Simulation summary

| formula | case | theory | remark | ⁷¹Ga quadrupole coupling C_Q (eQV_zz/h) [MHz] | EFG asymmetry parameter η |
|---|---|---|---|---|---|
| amorphous InGaZnO$_{4}$ quenched at 270 K/ps | Ga atom (with a share of the trapped electrons; neighbours O at 1.91, 1.92 and 1.95 Å; nearest metal Ga at 2.54 Å; 4.11 Å from the defect) at an O vacancy holding one H (charge -1; as H on metal; the missing O was bonded to 1 In, 1 Ga and 2 Zn; nearest metals Ga at 1.9 Å, In at 2.2 Å, Zn at 2.2 Å, Zn at 2.7 Å and Zn at 3.6 Å) | r2SCAN | such values missed their lab check; a learned potential made the glass; it may ionize in a larger cell; metals trap two of the electrons, and in HSE06 such forms are almost never as stable as charge +1 | -23.0 | 0.26 |